We ran r²SCAN on a Ga atom (bonded to 4 O; 3.51 Å from the defect) at interstitial H (charge -1; as H on metal; nearest metals Zn at 1.7 Å, In at 2.1 Å, Zn at 2.9 Å, In at 2.9 Å and Ga at 3.3 Å) in amorphous InGaZnO4 of low density (4.75 g/cm³) (remark: such values missed their lab check; a learned potential made the glass; usually not the lowest form at this charge) and found that its quadrupole coupling C_Q of ⁷¹Ga is 18.4 MHz and its field-gradient asymmetry η is 0.54.